When an N dangling bond backed by two Al and one Ga, with the N replaced by S, near the SiO₂/polar Al₀.₂₅Ga₀.₇₅N interfaces (in the Al₀.₂₅Ga₀.₇₅N, 1.0 Å away from interface 2 with SiO₂, nitrogen face (000-1)) is calculated with TASK (remark: one site in one model; one charge is only metastable; the defect moves or rebonds away from this site; the same calculation in HSE06 missed its lab check), the +2/+1 CTL relative to the Al₀.₂₅Ga₀.₇₅N VBM is -0.71 eV.
When an N-vacancy–2H complex near the interface of an Al₂O₃ overlayer on Al₀.₂₅Ga₀.₇₅N(0001) (in the Al₀.₂₅Ga₀.₇₅N, 1.5 Å away from interface 1 with Al₂O₃, gallium face (0001)) is calculated with HSE06 (remark: one site in one model; its depth differs with its charge; this method missed its lab check), the +3/+1 CTL relative to the Al₀.₂₅Ga₀.₇₅N VBM is 2.15 eV.